## Cd₃Te₂Se (0 1 0) surface in Cc, no. 9
the study of adsorption in HSE06 (starting from r2SCAN+rVV10's structures) results
remark: at this coverage
HSE06-calculated hydrogen adsorption energy ΔE_H: 1.70 eV

## Tc₄Fe₃Ga₂ (0 1 0) surface in P1̄, no. 2
r²SCAN results
surface formation energy: 2.11 J/m2

## Nb₃B₄ in Immm, no. 71, dilute Sc solute
r²SCAN results
dissolution energy of scandium: -1.94 eV
solution energy of Sc referenced to its chemical potential at saturation: 0.17 eV
volume change per Sc solute atom: 1.2 Å^3

## Fe₄Co₅ in I4/mmm, no. 139
r²SCAN results
average formation energy E_f for a vacancy set: 1.93 eV

## TbBr in R3̄m, no. 166
r2SCAN+D4 results
remark: 4f moments left out
largest atom-resolved magnetic moment: 0.13 μB
saturation magnetisation μ_0M_s: 0.00 T
magnetic energy difference ΔE = E_other − EFM (lowest-energy other order): -13 meV per magnetic atom

## Ta₃Al₂C in P4₁32, no. 213
r²SCAN results
bulk modulus: 219 GPa

## SrCd₃O₄ in C2/m, no. 12
HSE06 results
total magnetic moment per atom: 0.00 μB/atom

## K₃In₂Te₄ in Pnnm, no. 58
r2SCANh results
total magnetic moment per atom: 0.00 μB/atom

## Sc₃GaO₆ in R3̄, no. 148
r2SCAN+rVV10 results
splitting between the lowest and next conduction bands at the conduction band minimum: 0.29 eV
smallest separation ΔE_min to the next band for near-edge hole states: 0.00 eV
mh* along the lightest direction: 3.16 m0
hole effective mass in the heaviest direction: 4.35 m0
splitting between the spin-up and spin-down valence band maxima: 0.00 eV
vertical energy spacing from the valence band edge to the next band below: 0.20 eV

## Y₂CdIn in Fm3̄m, no. 225
r²SCAN results
average volume per atom: 26.2 Å³/atom

## Ca2AgGa7 in P-4m2
r²SCAN results
density: 5.67 g/cm3
energy relative to competing phases: -3 meV/atom
cohesive energy Ec: 3.11 eV atom⁻¹
DOS at EF: 0.23 per eV per atom

## Sm₂Pd₅Cu₅ (1 0 1) surface in Pmmm, no. 47
r²SCAN results
surface formation energy: 1.65 J/m2

## LaMgNi₂Si₂ (101̄2) surface in P3̄m1, no. 164
r²SCAN results
r2SCAN energy change on adsorption of NH₃ without dissociation: -0.92 eV

## Mo₂TcSe₃ in P2₁/m, no. 11
r²SCAN results
E_f: -0.58 eV atom⁻¹

## La2URu2 in C2/c
r²SCAN results
E_f: -0.38 eV atom⁻¹

## Sr₅Cu₂O₈ (1 0 0) surface in I4/mmm, no. 139
r²SCAN results
remark: on (100), with the saddle 0.04 eV below the gas
dissociative adsorption barrier of gas-phase H₂ (r2SCAN): 0 eV